crystal, symmetry, theory, "energy of mixing ΔE_mix (reference states: TiO2 and SnO2, both in space group I41/amd) [meV per atom]"
SnTiO4, I-4m2, AM05, 51.71